Simulation summary

amorphous Si3N4 surface with 4.3 NH2 and 4.3 NH groups per nm², as against an amorphous SiO2 surface with 4.1 OH groups per nm², initial uptake of HfCl4 after the inhibitor acetylacetone (enol) (100 Pa; a layer with a one-molecule gap in each cell wherever it stays), precursor partial pressure 10 Pa; transition-state theory on rev-vdW-DF2//r2SCAN+rVV10 (no better than guessing on published processes) (remark: this method missed its lab check on sticking probabilities; first steps on ideal surfaces, not a film's selectivity; one patch of a glass that a learned potential made; the slab has a lower form; this approach missed its lab check on selectivity; uptake on Si3N4 may be too high); log10 of the Si3N4/SiO2 uptake rate ratio at 150 °C 0.1; log10 of the Si3N4/SiO2 uptake rate ratio at 250 °C 0.4; log10 of the Si3N4/SiO2 uptake rate ratio at 350 °C 1.0
monoclinic HfO2 (P21/c), N(O) defect, O site in a shell of 4 Hf, mean radius 2.20 Å, charge states 0 and -1 with net moments of 1 μB and 0 μB respectively, the 0 state being metastable; HISS (remark: one charge is never the lowest (negative U); such values missed their lab check); vertical emission energy for radiative capture of an electron by the defect in charge state 0 3.06 eV; vertical photoionisation energy for electron release from charge state -1 5.75 eV
V_O in a-In-Zn-O (In:Zn = 1:5), structure 4, 150 atoms per cell; DD-PBE0 (remark: a learned potential made the glass; not checked against measurements; the highest saddle's energy is only estimated); minimax barrier for long-range diffusion starting at the lowest-energy site, charge state +2 1.21 eV
polar Pca2₁ phase of ZrO2 with 18.8 cat.% Sn, zero stress, one Zr26Sn6O64 special quasirandom structure (SQS); PBEsol (remark: not checked against measurements; uncertain, as one strain is very soft); Hill-averaged bulk modulus 147 GPa; G_H 89 GPa
zinc blende Ge0.5Si0.5, W(i) defect, ordered cell, neutral defect; PBEsol (partly with r2SCAN force constants) + T-matrix and Boltzmann transport (remark: the same calculation in r2SCAN missed its lab check; from a small supercell, whose images affect the defect strongly; the real, disordered material conducts heat much less well; the force constants are rough); κ_L at 300 K with 1 × 10¹⁷ defects/cm³ 108 W m⁻¹ K⁻¹; lattice thermal conductivity (LTC) with 1 × 10^18 defects/cm^3 at T = 300 K 102 W m⁻¹ K⁻¹; κ_lat(300 K) at a defect concentration of 1×10¹⁹ cm⁻³ 72.3 W m⁻¹ K⁻¹; κ_L at 300 K with 1 × 10²⁰ defects/cm³ 31.1 W m⁻¹ K⁻¹; lattice thermal conductivity κ_L (300 K, 1e21 defects/cm³) 10.6 W m⁻¹ K⁻¹
[V(OH)(H2O)5]²⁺ dissolved in water, octahedral, S = 1; ωB97M-V/SMD//B3LYP-D4 with no outer waters; HOMO energy level (E_HOMO) -9.933 eV; E_LUMO (possibly a diffuse state) -0.239 eV; implicit solvation energy -943.4 kJ/mol; electric dipole moment μ (centre-of-mass origin) 6.07 D
gaseous sulfur dioxide (SO2), O atom (bonded to S; one of 2 alike), gas phase, single molecule; r2SCAN+rVV10; interatomic distance between bonded O and S atoms 1.44 Å
regular C-C bond with added 2 H near the interface of SiO2 on the polar faces of 4H-SiC (model 4), at a depth of 1.1 Å in 4H-SiC, measured from interface 1 between its Si face (0001) and SiO2; HISS (remark: one site in one model; one charge is only metastable; the passivant doesn't stay bonded at the defect; the defect moves or rebonds away from this site; the same calculation in HSE06 missed its lab check); (+4/+2) charge transition level above the VBM of 4H-SiC -0.73 eV; (+3/+2) charge transition level above the VBM of 4H-SiC -1.87 eV
w-Al0.75Sc0.25N with 12.5% Ti and 4.17% compensating vacancies on the cation sublattice, zero stress, one Al28Sc12Ti6N48 special quasirandom structure (SQS); HSE06 (remark: the same calculation in r2SCAN+rVV10 missed its lab check; functionals disagree widely); kt² 36.5 %
vitreous GeS2, one H2 molecule; r2SCAN+rVV10 (remark: not checked against measurements; a learned potential made the glass); median over 5 cells of the minimum solution energy (relative to the free gas, negative if bound) -0.10 eV; median solution energy over 5 cells with zero-point correction (most favourable site in each, relative to the free gas, negative if bound) -0.05 eV
surface reaction Si3H8_ads → SiH3SiH2_ads + SiH3_ads on tetragonal MoSi2(112), Si termination; optB88-vdW//rev-vdW-DF2 (remark: the same calculation in rev-vdW-DF2 missed its lab check); barrier height from the adsorbed reactant to the transition state 0.63 eV; transition-state energy relative to the gas-phase reactant -0.01 eV
gas-phase ligand exchange NbH3Cp2 + SiH3N(CH3)2 → NbH2(N(CH3)2)Cp2 + SiH4; ωB97X-D3(BJ); singlet TS entropy relative to isolated reactants (T = 298 K, p = 1 bar) -212.4 J/(mol K); zero-point energy of the singlet transition state relative to the separated reactants 12.2 kJ/mol